We ran r²SCAN on Ba2YAsO6 (Fm-3m) and found that its electron effective mass is 0.52 m_e.